Relaxed structures from a DFT study of the reaction O-H* + Co(acac)3 → O-Co(acac)2* + Hacac (first ligand exchange) on α-cristobalite SiO2(101) with 4.9 single silanols per nm²

They can include metastable forms and reference structures, such as a clean host or a free molecule. Learned potentials proposed many of the starting structures, and made any amorphous part.

A slab (C10CoH29O68Si32), relaxed in r2SCAN+rVV10 with the first 40 atoms held:
140
Lattice="12.8567 0 0 -2.0524 12.6918 0 0 0 27.5" pbc="T T F"
H 7.08 2.814 6
H 3.353 5.987 6
H -0.375 9.16 6
H 8.755 12.333 6
H 1.73 0.184 6.474
H 10.859 3.357 6.474
H 7.132 6.53 6.474
H 3.405 9.703 6.474
O 5.86 1.102 7.332
O 2.133 4.275 7.332
O 11.262 7.448 7.332
O 7.535 10.621 7.332
Si 6.589 2.542 7.355
Si 2.862 5.715 7.355
Si -0.866 8.888 7.355
Si 8.264 12.061 7.355
Si 2.254 0.294 7.843
O 9.266 0.518 7.774
Si 11.383 3.467 7.843
O 5.539 3.691 7.774
Si 7.656 6.64 7.843
O 1.812 6.864 7.774
Si 3.929 9.813 7.843
O 10.942 10.037 7.774
O 0 2.816 7.898
O 9.129 5.989 7.898
O 5.402 9.162 7.898
O 1.675 12.335 7.898
Si 5.232 0.017 8.345
O 2.383 1.84 8.29
Si 1.505 3.19 8.345
O 11.512 5.013 8.29
Si 10.634 6.363 8.345
O 7.785 8.186 8.29
Si 6.907 9.536 8.345
O 4.058 11.358 8.29
O 7.806 2.577 8.414
O 4.078 5.75 8.414
O 0.351 8.923 8.414
O 9.48 12.096 8.414
Si 10.777 11.238 8.849
Si 9.103 1.717 8.86
O 10.408 2.672 8.865
Si 5.377 4.895 8.857
O 6.684 5.844 8.865
Si 1.649 8.068 8.851
O 2.956 9.016 8.864
O -0.775 12.192 8.865
O 5.278 0.647 9.827
O 1.509 3.803 9.841
O 10.656 6.992 9.829
O 6.976 10.17 9.817
O 10.562 10.656 10.34
O 8.902 1.165 10.367
O 5.168 4.374 10.374
O 1.429 7.521 10.353
O 5.517 8.483 11.216
Si 6.281 9.914 11.241
O 1.745 11.663 11.202
Si 4.611 0.372 11.266
O 0.052 2.157 11.291
Si 0.86 3.564 11.299
O 9.226 5.309 11.261
Si 10.011 6.731 11.277
O 5.241 11.113 11.505
O 3.605 1.593 11.593
O 8.979 7.925 11.626
O -0.131 4.786 11.658
Si 9.345 1.313 11.919
Si 5.642 4.549 11.913
Si 1.944 7.713 11.875
Si 11.063 10.848 11.865
O 3.416 7.082 12.037
O 10.826 0.707 12.145
O 7.117 3.929 12.112
O -0.318 10.235 12.059
O 2.071 9.271 12.3
Si 1.215 10.642 12.349
O -1.702 12.409 12.27
O 5.743 0.337 12.415
Si 12.37 1.096 12.396
O 9.441 2.87 12.364
O 2.03 3.534 12.418
Si 8.667 4.282 12.389
O 5.756 6.097 12.382
O 11.172 6.749 12.397
Si 4.941 7.494 12.371
O 7.434 9.933 12.378
O 8.31 0.482 12.842
Si 3.369 2.693 12.757
Si -0.343 5.93 12.794
O 0.921 6.931 12.847
Si 8.75 9.068 12.751
O 10.037 10.046 12.83
Si 5.007 12.13 12.755
O 4.611 3.728 12.852
O 5.144 8.219 13.816
O 1.335 11.386 13.791
O 12.521 1.722 13.89
O 8.953 4.93 13.861
H 4.934 9.169 13.864
H 8.755 5.865 13.996
O 4.774 11.205 14.039
H 0.536 2.051 14.139
H 3.313 0.982 14.16
O 3.105 1.926 14.171
O 8.506 8.341 14.191
O -0.511 5.293 14.274
H 11.498 4.87 14.44
H 2.121 11.253 14.352
H 7.606 8.436 14.524
H 9.228 11.67 14.558
H 7.031 3.129 15.086
C 9.035 11.93 15.602
O 6.778 11.337 15.661
C 7.596 12.308 15.733
O 6.914 0.663 15.841
Co 4.955 11.519 15.842
H 11.748 0.056 15.876
C 9.276 0.96 15.882
C 7.961 1.406 15.895
H 10.064 1.699 15.903
C 7.637 2.865 15.956
H 8.53 3.482 15.967
O 3.085 11.371 15.979
H 9.239 11.037 16.193
H 0.593 10.744 16.343
H 0.653 12.491 16.286
H 7.027 3.059 16.84
C 0.93 11.625 16.891
C 2.417 11.589 17.05
O 5.244 11.404 17.684
H 0.426 11.683 17.852
C 2.988 11.766 18.311
C 4.349 11.607 18.571
H 2.327 11.946 19.145
C 4.86 11.634 19.979
H 5.646 12.387 20.06
H 5.317 10.669 20.21
H 4.073 11.842 20.698

A slab (C10CoH29O68Si32, net moment 2 μB), relaxed in r2SCAN+rVV10 with the first 40 atoms held:
140
Lattice="12.8567 0 0 -2.0524 12.6918 0 0 0 27.5" pbc="T T F"
H 7.08 2.814 6
H 3.353 5.987 6
H -0.375 9.16 6
H 8.755 12.333 6
H 1.73 0.184 6.474
H 10.859 3.357 6.474
H 7.132 6.53 6.474
H 3.405 9.703 6.474
O 5.86 1.102 7.332
O 2.133 4.275 7.332
O 11.262 7.448 7.332
O 7.535 10.621 7.332
Si 6.589 2.542 7.355
Si 2.862 5.715 7.355
Si -0.866 8.888 7.355
Si 8.264 12.061 7.355
Si 2.254 0.294 7.843
O 9.266 0.518 7.774
Si 11.383 3.467 7.843
O 5.539 3.691 7.774
Si 7.656 6.64 7.843
O 1.812 6.864 7.774
Si 3.929 9.813 7.843
O 10.942 10.037 7.774
O 0 2.816 7.898
O 9.129 5.989 7.898
O 5.402 9.162 7.898
O 1.675 12.335 7.898
Si 5.232 0.017 8.345
O 2.383 1.84 8.29
Si 1.505 3.19 8.345
O 11.512 5.013 8.29
Si 10.634 6.363 8.345
O 7.785 8.186 8.29
Si 6.907 9.536 8.345
O 4.058 11.358 8.29
O 7.806 2.577 8.414
O 4.078 5.75 8.414
O 0.351 8.923 8.414
O 9.48 12.096 8.414
Si 10.778 11.238 8.849
Si 9.103 1.717 8.86
O 10.408 2.672 8.865
Si 5.377 4.895 8.856
O 6.683 5.844 8.865
Si 1.649 8.068 8.851
O 2.955 9.017 8.864
O -0.775 12.192 8.865
O 5.277 0.649 9.826
O 1.509 3.804 9.841
O 10.657 6.994 9.828
O 6.971 10.169 9.818
O 10.566 10.658 10.341
O 8.904 1.164 10.367
O 5.164 4.371 10.371
O 1.433 7.52 10.354
O 5.507 8.493 11.225
Si 6.279 9.919 11.244
O 1.748 11.664 11.207
Si 4.609 0.377 11.264
O 0.052 2.158 11.291
Si 0.858 3.567 11.297
O 9.219 5.315 11.257
Si 10.008 6.735 11.275
O 5.246 11.125 11.509
O 3.6 1.595 11.591
O 8.978 7.931 11.62
O -0.133 4.789 11.654
Si 9.35 1.321 11.919
Si 5.642 4.548 11.909
Si 1.944 7.713 11.877
Si 11.063 10.851 11.868
O 3.416 7.082 12.047
O 10.828 0.709 12.147
O 7.117 3.924 12.102
O -0.318 10.239 12.069
O 2.071 9.272 12.3
O -1.701 12.411 12.273
O 5.742 0.346 12.412
Si 12.371 1.099 12.398
O 9.449 2.879 12.353
O 2.027 3.537 12.417
Si 8.663 4.285 12.384
O 5.76 6.097 12.372
O 11.168 6.751 12.396
Si 4.942 7.492 12.375
O 7.433 9.936 12.379
Si 1.217 10.642 12.352
O 8.313 0.498 12.849
Si 3.368 2.697 12.755
O 4.607 3.732 12.849
Si -0.347 5.931 12.792
O 0.917 6.932 12.846
Si 8.748 9.069 12.75
O 10.035 10.047 12.829
Si 5.01 12.149 12.751
O 5.158 8.201 13.826
O 1.337 11.381 13.8
O 12.525 1.727 13.89
O 8.943 4.929 13.857
H 4.943 9.148 13.894
H 8.745 5.864 13.994
O 4.771 11.233 14.045
H 3.268 0.973 14.138
H 0.537 2.071 14.131
O 3.107 1.926 14.168
O 8.505 8.338 14.188
O -0.515 5.289 14.269
H 2.165 11.326 14.307
H 11.494 4.862 14.431
H 7.603 8.425 14.517
H 9.291 11.611 14.569
H 7.37 3.427 15.49
O 6.841 11.417 15.594
C 9.12 11.891 15.611
Co 5.035 11.646 15.814
C 7.705 12.35 15.759
O 7.105 0.894 15.943
H 9.828 12.67 15.88
C 9.472 1 16.014
O 3.157 11.689 15.978
C 8.186 1.555 16.066
H 10.316 1.671 16.093
H 9.279 10.992 16.208
H 0.629 11.665 16.175
C 8.008 3.026 16.278
H 8.95 3.567 16.283
H 3.056 0.666 16.471
C 1.091 12.349 16.887
C 2.545 12.038 17.044
H 7.485 3.182 17.225
O 5.288 11.364 17.646
H 0.567 12.321 17.839
C 3.146 12.12 18.304
C 4.45 11.702 18.55
H 2.526 12.394 19.144
C 4.96 11.575 19.953
H 5.217 10.531 20.145
H 5.88 12.154 20.053
H 4.231 11.909 20.686

A slab (C15CoH37O70Si32), relaxed in r2SCAN+rVV10 with the first 40 atoms held:
155
Lattice="12.8567 0 0 -2.0524 12.6918 0 0 0 27.5" pbc="T T F"
H 7.08 2.814 6
H 3.353 5.987 6
H -0.375 9.16 6
H 8.755 12.333 6
H 1.73 0.184 6.474
H 10.859 3.357 6.474
H 7.132 6.53 6.474
H 3.405 9.703 6.474
O 5.86 1.102 7.332
O 2.133 4.275 7.332
O 11.262 7.448 7.332
O 7.535 10.621 7.332
Si 6.589 2.542 7.355
Si 2.862 5.715 7.355
Si -0.866 8.888 7.355
Si 8.264 12.061 7.355
Si 2.254 0.295 7.843
O 9.267 0.518 7.773
Si 11.383 3.467 7.843
O 5.539 3.691 7.773
Si 7.656 6.64 7.843
O 1.812 6.864 7.773
Si 3.929 9.813 7.843
O 10.941 10.037 7.773
O 0 2.816 7.898
O 9.129 5.989 7.898
O 5.402 9.162 7.898
O 1.675 12.335 7.898
Si 5.232 0.017 8.345
O 2.383 1.84 8.29
Si 1.505 3.19 8.345
O 11.512 5.013 8.29
Si 10.634 6.363 8.345
O 7.785 8.186 8.29
Si 6.907 9.536 8.345
O 4.058 11.358 8.29
O 7.806 2.577 8.414
O 4.078 5.75 8.414
O 0.351 8.923 8.414
O 9.481 12.096 8.414
Si 5.378 4.894 8.847
Si 1.649 8.062 8.848
Si 10.782 11.24 8.847
Si 9.105 1.718 8.853
O 10.406 2.675 8.863
O 6.681 5.848 8.864
O 2.951 9.019 8.864
O -0.774 12.196 8.863
O 5.23 0.629 9.843
O 1.544 3.844 9.816
O 10.639 6.992 9.833
O 6.936 10.185 9.821
O 8.921 1.134 10.348
O 5.185 4.323 10.344
O 1.438 7.453 10.328
O 10.605 10.665 10.346
O 0.073 2.171 11.19
Si 0.862 3.586 11.247
O 5.457 8.543 11.227
Si 4.598 0.414 11.313
O 9.206 5.366 11.314
Si 10.003 6.777 11.3
Si 6.276 9.942 11.268
O 1.743 11.702 11.343
O -0.161 4.787 11.583
O 9.009 7.998 11.649
O 5.269 11.15 11.625
O 3.61 1.644 11.661
Si 1.951 7.661 11.848
Si 9.406 1.349 11.879
Si 5.671 4.547 11.87
Si -1.761 10.889 11.87
O 3.426 7.036 12.045
O 10.885 0.744 12.118
O 7.126 3.894 12.109
O -0.309 10.245 12.143
O 9.513 2.917 12.244
O 5.82 6.111 12.245
O 2.079 9.227 12.197
O -1.627 12.461 12.234
Si 12.43 1.137 12.336
Si 4.956 7.469 12.334
O 5.783 0.429 12.419
O 1.999 3.583 12.392
Si 8.666 4.284 12.395
O 11.186 6.78 12.403
O 7.429 9.931 12.396
Si 1.247 10.595 12.425
Si -0.359 5.9 12.746
O 8.374 0.567 12.846
Si 3.35 2.784 12.787
O 4.599 3.813 12.83
O 0.922 6.887 12.83
Si 8.783 9.134 12.79
O 10.03 10.16 12.838
Si 5.048 12.256 12.789
O -0.214 1.847 13.796
O 5.221 8.077 13.822
O 8.794 4.873 13.904
O 1.608 11.056 13.916
H 5.042 9.014 13.97
H 6.299 2.098 14.104
H 0.685 1.839 14.155
O 3.021 2.158 14.237
H -0.436 4.22 14.209
O -0.655 5.159 14.166
H 9.667 5.163 14.192
O 4.867 11.492 14.208
O 8.645 8.502 14.273
H 7.825 8.03 14.45
H -1.278 11.402 14.614
H 1.099 11.541 14.595
H 4.065 11.621 14.735
H 3.715 1.747 14.795
C 6.505 2.547 15.074
H 5.97 3.5 15.102
H 3 9.111 15.116
H 7.569 2.752 15.17
H 10.252 12.341 15.34
C -1.669 11.825 15.536
O 4.866 1.116 15.972
O 0.568 12.324 16.032
C 1.401 0.011 16.187
C 6.001 1.681 16.18
C 3.341 9.074 16.155
H 4.404 9.318 16.165
H 10.99 10.982 16.207
H 3.19 8.069 16.541
O 2.874 11.311 16.623
C 1.02 1.129 16.915
H -0.023 1.413 16.897
C 2.581 10.106 16.922
Co 3.964 0.087 17.281
C 6.748 1.566 17.347
H 7.707 2.064 17.37
H 1.828 4.053 17.487
C 1.919 1.945 17.621
O 3.136 1.676 17.85
C 1.627 9.716 17.864
H 1.489 8.657 18.023
H 0.369 3.336 18.184
C 1.454 3.269 18.152
C 6.331 0.896 18.499
O 0.882 11.864 18.546
O 5.227 0.288 18.64
C 0.861 10.596 18.63
H 1.878 3.443 19.14
H -1.084 10.466 19.482
H 8.144 1.411 19.552
C 7.213 0.871 19.713
H -0.126 8.975 19.658
C -0.087 10.061 19.663
H 5.38 12.527 19.974
H 6.677 1.31 20.556
H 0.226 10.408 20.649

A slab (C15CoH37O70Si32), relaxed in r2SCAN+rVV10 with the first 40 atoms held:
155
Lattice="12.8567 0 0 -2.0524 12.6918 0 0 0 27.5" pbc="T T F"
H 7.08 2.814 6
H 3.353 5.987 6
H -0.375 9.16 6
H 8.755 12.333 6
H 1.73 0.184 6.474
H 10.859 3.357 6.474
H 7.132 6.53 6.474
H 3.405 9.703 6.474
O 5.86 1.102 7.332
O 2.133 4.275 7.332
O 11.262 7.448 7.332
O 7.535 10.621 7.332
Si 6.589 2.542 7.355
Si 2.862 5.715 7.355
Si -0.866 8.888 7.355
Si 8.264 12.061 7.355
Si 2.254 0.295 7.843
O 9.267 0.518 7.773
Si 11.383 3.467 7.843
O 5.539 3.691 7.773
Si 7.656 6.64 7.843
O 1.812 6.864 7.773
Si 3.929 9.813 7.843
O 10.941 10.037 7.773
O 0 2.816 7.898
O 9.129 5.989 7.898
O 5.402 9.162 7.898
O 1.675 12.335 7.898
Si 5.232 0.017 8.345
O 2.383 1.84 8.29
Si 1.505 3.19 8.345
O 11.512 5.013 8.29
Si 10.634 6.363 8.345
O 7.785 8.186 8.29
Si 6.907 9.536 8.345
O 4.058 11.358 8.29
O 7.806 2.577 8.414
O 4.078 5.75 8.414
O 0.351 8.923 8.414
O 9.481 12.096 8.414
Si 5.375 4.895 8.845
Si 1.648 8.063 8.845
Si 10.783 11.239 8.844
Si 9.105 1.72 8.856
O 10.408 2.674 8.864
O 6.682 5.845 8.865
O 2.952 9.018 8.864
O -0.775 12.196 8.864
O 5.241 0.625 9.843
O 1.523 3.84 9.821
O 10.677 6.981 9.833
O 6.954 10.162 9.836
O 5.151 4.329 10.337
O 1.422 7.455 10.32
O 10.609 10.643 10.334
O 8.913 1.164 10.363
O 0.098 2.159 11.228
O 5.499 8.492 11.231
Si 4.621 0.392 11.317
Si 0.876 3.579 11.273
O 9.236 5.326 11.283
Si 10.042 6.732 11.29
Si 6.31 9.891 11.288
O 1.767 11.682 11.338
O -0.148 4.772 11.644
O 9.028 7.946 11.619
O 3.631 1.613 11.678
O 5.307 11.095 11.666
Si 1.978 7.65 11.824
Si -1.732 10.861 11.849
Si 9.414 1.336 11.895
Si 5.678 4.521 11.851
O 7.141 3.859 12.001
O 3.442 6.986 11.963
O 10.892 0.719 12.084
O -0.279 10.216 12.112
O 2.13 9.213 12.183
O -1.618 12.43 12.217
Si 12.434 1.106 12.346
O 9.511 2.893 12.332
O 5.837 6.074 12.274
Si 4.954 7.428 12.33
O 5.813 0.391 12.415
O 2.039 3.571 12.389
Si 8.662 4.264 12.367
O 11.201 6.746 12.416
O 7.457 9.845 12.432
Si 1.276 10.567 12.413
Si 3.376 2.762 12.797
O 4.642 3.772 12.834
Si -0.313 5.911 12.79
O 0.953 6.91 12.83
Si 8.831 9.07 12.767
O 10.068 10.111 12.821
Si 5.072 12.22 12.809
O 8.399 0.528 12.857
O -0.274 1.751 13.831
O 5.102 8.038 13.822
O 8.827 4.872 13.869
O 1.609 11.013 13.917
H 8.536 5.778 14.024
H 5.043 8.991 13.954
H 6.356 2.09 14.085
H 0.615 1.949 14.156
O 8.698 8.342 14.22
O 4.886 11.479 14.237
O 3.053 2.149 14.252
O -0.437 5.272 14.273
H 11.758 4.584 14.386
H 1.115 11.54 14.573
H -1.325 11.606 14.56
H 3.753 1.743 14.803
H 9.484 8.375 14.768
H 4.086 11.608 14.768
C 6.58 2.53 15.054
H 7.648 2.715 15.142
H 6.06 3.493 15.093
H 3.016 9.073 15.144
H 10.242 12.338 15.536
C -1.633 11.872 15.569
O 4.933 1.112 15.958
O 0.612 12.354 16.031
H -1.686 10.941 16.143
C 1.45 0.049 16.211
C 6.072 1.67 16.163
C 3.373 9.068 16.177
H 4.433 9.32 16.161
H 3.238 8.073 16.592
O 2.91 11.313 16.615
C 1.086 1.163 16.95
H 0.045 1.454 16.947
C 2.616 10.112 16.93
Co 4.023 0.101 17.272
C 6.821 1.553 17.329
H 7.783 2.043 17.35
H 1.78 4.068 17.361
C 2.003 1.984 17.626
O 3.221 1.706 17.838
C 1.661 9.738 17.879
C 1.556 3.323 18.13
H 1.518 8.681 18.051
H 0.484 3.345 18.314
C 6.407 0.877 18.479
O 0.937 11.897 18.548
O 5.295 0.285 18.625
C 0.906 10.63 18.641
H 2.106 3.589 19.031
H -1.022 10.55 19.538
H 8.115 1.539 19.618
C 7.321 0.797 19.667
H -0.107 9.026 19.674
C -0.035 10.111 19.689
H 5.721 12.494 19.692
H 6.747 0.918 20.584
H 0.313 10.436 20.671

A slab (C15CoH37O70Si32), relaxed in r2SCAN+rVV10 with the first 40 atoms held:
155
Lattice="12.8567 0 0 -2.0524 12.6918 0 0 0 27.5" pbc="T T F"
H 7.08 2.814 6
H 3.353 5.987 6
H -0.375 9.16 6
H 8.755 12.333 6
H 1.73 0.184 6.474
H 10.859 3.357 6.474
H 7.132 6.53 6.474
H 3.405 9.703 6.474
O 5.86 1.102 7.332
O 2.133 4.275 7.332
O 11.262 7.448 7.332
O 7.535 10.621 7.332
Si 6.589 2.542 7.355
Si 2.862 5.715 7.355
Si -0.866 8.888 7.355
Si 8.264 12.061 7.355
Si 2.254 0.295 7.843
O 9.267 0.518 7.773
Si 11.383 3.467 7.843
O 5.539 3.691 7.773
Si 7.656 6.64 7.843
O 1.812 6.864 7.773
Si 3.929 9.813 7.843
O 10.941 10.037 7.773
O 0 2.816 7.898
O 9.129 5.989 7.898
O 5.402 9.162 7.898
O 1.675 12.335 7.898
Si 5.232 0.017 8.345
O 2.383 1.84 8.29
Si 1.505 3.19 8.345
O 11.512 5.013 8.29
Si 10.634 6.363 8.345
O 7.785 8.186 8.29
Si 6.907 9.536 8.345
O 4.058 11.358 8.29
O 7.806 2.577 8.414
O 4.078 5.75 8.414
O 0.351 8.923 8.414
O 9.481 12.096 8.414
Si 9.106 1.719 8.853
O 10.407 2.676 8.863
Si 5.377 4.893 8.856
O 6.681 5.846 8.864
Si 1.649 8.066 8.851
O 2.953 9.018 8.864
Si 10.782 11.239 8.851
O -0.775 12.197 8.862
O 5.252 0.663 9.822
O 1.524 3.84 9.819
O 10.621 6.991 9.834
O 6.955 10.154 9.826
O 1.431 7.503 10.35
O 8.927 1.141 10.352
O 5.173 4.344 10.363
O 10.616 10.669 10.353
O 0.031 2.206 11.229
O 1.753 11.691 11.247
Si 4.59 0.417 11.267
Si 0.834 3.612 11.252
O 9.159 5.394 11.33
Si 9.965 6.798 11.295
O 5.438 8.56 11.288
Si 6.259 9.957 11.26
O 5.262 11.207 11.489
O 3.573 1.627 11.604
O -0.167 4.831 11.582
O 8.974 8.029 11.625
Si 9.387 1.377 11.888
Si 5.633 4.55 11.905
Si 1.923 7.701 11.879
Si 11.085 10.91 11.885
O 7.094 3.913 12.145
O 3.39 7.069 12.082
O 10.855 0.768 12.167
O 9.488 2.946 12.237
O -0.307 10.298 12.17
O -1.657 12.484 12.233
O 5.753 6.111 12.309
O 2.062 9.265 12.272
O 5.749 0.421 12.394
Si 12.404 1.157 12.372
O 1.99 3.61 12.383
Si 8.634 4.307 12.418
O 11.149 6.811 12.398
Si 4.918 7.49 12.396
O 7.407 9.979 12.398
Si 1.247 10.655 12.392
Si 3.311 2.752 12.74
Si -0.396 5.937 12.748
Si 5.041 12.255 12.707
O 8.335 0.595 12.841
O 4.572 3.759 12.843
O 0.877 6.933 12.845
Si 8.755 9.155 12.778
O 10.019 10.162 12.837
O -0.208 1.834 13.838
O 8.774 4.887 13.925
O 5.16 8.098 13.885
O 1.494 11.33 13.857
O 4.795 11.358 14.024
H 0.709 1.814 14.148
H 4.94 9.025 14.056
O 2.932 2.028 14.152
H 9.655 5.138 14.227
O -0.711 5.195 14.161
H 2.4 11.31 14.199
H -0.438 4.275 14.25
O 8.608 8.511 14.254
H 3.355 1.186 14.357
H 7.889 11.557 14.409
H 5.983 1.938 14.52
H 7.768 8.09 14.461
H 5.231 11.568 14.88
H 1.849 9.193 15.255
H 6.528 3.388 15.383
H 9.215 10.963 15.439
C 8.323 11.581 15.41
C 5.989 2.449 15.485
H 8.591 12.624 15.605
H 4.949 2.657 15.745
H 3.175 8.148 15.758
C 2.339 8.746 16.124
O 6.156 11.718 16.287
C 7.306 11.16 16.422
C 6.603 1.555 16.52
O 6.089 0.391 16.606
H 1.618 8.107 16.629
O 3.883 10.446 16.599
C 2.847 9.836 17.022
H 7.982 3.056 17.119
C 7.652 2.044 17.302
H 8.606 9.816 17.416
C 7.619 10.256 17.427
Co 4.834 11.71 17.624
C 2.171 10.13 18.207
C 8.265 1.327 18.329
H 1.293 9.549 18.445
C 6.717 9.826 18.414
O 8.011 0.122 18.64
O 5.548 10.275 18.603
H 9.512 3.004 18.873
O 3.548 11.913 18.961
H 10.243 1.398 19.106
H 6.531 7.833 19.119
C 2.532 11.161 19.079
C 9.321 1.978 19.176
H 8.178 8.481 19.259
C 7.121 8.723 19.349
H 9.007 1.957 20.22
H 1.268 12.468 20.18
C 1.677 11.461 20.277
H 6.888 9.01 20.374
H 0.859 10.751 20.383
H 2.296 11.449 21.174

A slab (C15CoH37O70Si32), relaxed in r2SCAN+rVV10 with the first 40 atoms held:
155
Lattice="12.8567 0 0 -2.0524 12.6918 0 0 0 27.5" pbc="T T F"
H 7.08 2.814 6
H 3.353 5.987 6
H -0.375 9.16 6
H 8.755 12.333 6
H 1.73 0.184 6.474
H 10.859 3.357 6.474
H 7.132 6.53 6.474
H 3.405 9.703 6.474
O 5.86 1.102 7.332
O 2.133 4.275 7.332
O 11.262 7.448 7.332
O 7.535 10.621 7.332
Si 6.589 2.542 7.355
Si 2.862 5.715 7.355
Si -0.866 8.888 7.355
Si 8.264 12.061 7.355
Si 2.254 0.294 7.843
O 9.266 0.518 7.774
Si 11.383 3.467 7.843
O 5.539 3.691 7.774
Si 7.656 6.64 7.843
O 1.812 6.864 7.774
Si 3.929 9.813 7.843
O 10.942 10.037 7.774
O 0 2.816 7.898
O 9.129 5.989 7.898
O 5.402 9.162 7.898
O 1.675 12.335 7.898
Si 5.232 0.017 8.345
O 2.383 1.84 8.29
Si 1.505 3.19 8.345
O 11.512 5.013 8.29
Si 10.634 6.363 8.345
O 7.785 8.186 8.29
Si 6.907 9.536 8.345
O 4.058 11.358 8.29
O 7.806 2.577 8.414
O 4.078 5.75 8.414
O 0.351 8.923 8.414
O 9.48 12.096 8.414
Si 9.107 1.72 8.85
Si 5.379 4.892 8.844
Si 10.781 11.239 8.849
O 10.407 2.678 8.862
O 6.678 5.85 8.862
Si 1.651 8.062 8.851
O 2.951 9.021 8.863
O -0.775 12.195 8.864
O 5.22 0.631 9.841
O 1.539 3.851 9.813
O 10.666 7.014 9.819
O 6.89 10.189 9.827
O 8.938 1.146 10.349
O 5.208 4.273 10.325
O 1.464 7.452 10.335
O 10.59 10.658 10.344
O 0.077 2.193 11.209
Si 0.857 3.613 11.247
O 9.166 5.399 11.236
Si 4.582 0.453 11.315
Si 9.984 6.796 11.258
O 5.418 8.603 11.292
Si 6.237 9.998 11.292
O 1.709 11.753 11.376
O 3.599 1.698 11.636
O -0.171 4.816 11.571
O 8.993 8.023 11.585
O 5.266 11.226 11.674
Si 5.678 4.56 11.844
Si 9.417 1.398 11.875
Si 1.941 7.69 11.865
Si 11.073 10.885 11.871
O 10.885 0.785 12.148
O 5.824 6.14 12.105
O 3.406 7.068 12.135
O -0.33 10.254 12.147
O 9.545 2.976 12.204
O 7.137 3.936 12.156
O 2.055 9.262 12.179
O -1.652 12.46 12.22
O 5.763 0.496 12.419
Si 12.437 1.153 12.351
O 1.994 3.634 12.392
Si 8.685 4.331 12.36
O 11.137 6.791 12.395
Si 4.951 7.475 12.361
O 7.426 9.984 12.39
Si 1.223 10.621 12.436
Si -0.39 5.93 12.728
Si 8.748 9.132 12.741
O 8.364 0.67 12.848
Si 3.348 2.828 12.774
O 4.598 3.859 12.82
O 0.879 6.925 12.826
O 10.008 10.144 12.841
Si 5.042 12.353 12.827
O -0.17 1.836 13.815
O 8.932 4.985 13.838
O 5.174 7.991 13.878
O 1.57 11.049 13.941
H 0.745 1.851 14.135
H 6.32 2.178 14.144
H 9.856 4.985 14.127
O -0.733 5.187 14.142
H 6.072 8.237 14.135
O 3.015 2.191 14.22
O 8.432 8.396 14.161
H -0.355 4.31 14.27
H 8.747 7.492 14.268
O 4.906 11.737 14.306
H -1.352 11.723 14.537
H 1.085 11.58 14.601
H 3.704 1.807 14.804
H 4.052 11.668 14.757
C 6.462 2.659 15.111
H 5.86 3.572 15.099
H 3.139 9.207 15.051
H 7.507 2.931 15.234
C -1.665 11.903 15.563
H 10.2 12.346 15.565
O 4.833 1.228 16.021
H 4.55 9.526 16.027
C 3.511 9.204 16.079
H -1.701 10.927 16.057
O 0.569 12.401 16.062
C 5.98 1.773 16.211
C 1.4 0.053 16.268
H 3.45 8.193 16.474
O 2.911 11.403 16.567
C 2.712 10.18 16.873
C 1.01 1.107 17.083
H -0.041 1.357 17.113
Co 3.985 0.125 17.305
C 6.759 1.618 17.354
H 7.721 2.109 17.366
C 1.903 1.897 17.823
C 1.817 9.732 17.848
O 3.137 1.663 17.981
H 1.863 4.009 18.02
H 1.754 8.666 18.012
H 0.324 3.234 18.443
C 6.375 0.906 18.491
C 1.406 3.141 18.501
O 5.276 0.29 18.641
C 1.014 10.56 18.63
O 0.955 11.828 18.552
H 8.193 1.427 19.533
H 1.728 3.141 19.542
H -0.902 10.313 19.524
C 7.296 0.829 19.674
H 0.146 8.88 19.672
C 0.121 9.967 19.681
H 5.525 12.48 19.839
H 6.765 1.165 20.566
H 0.436 10.329 20.662
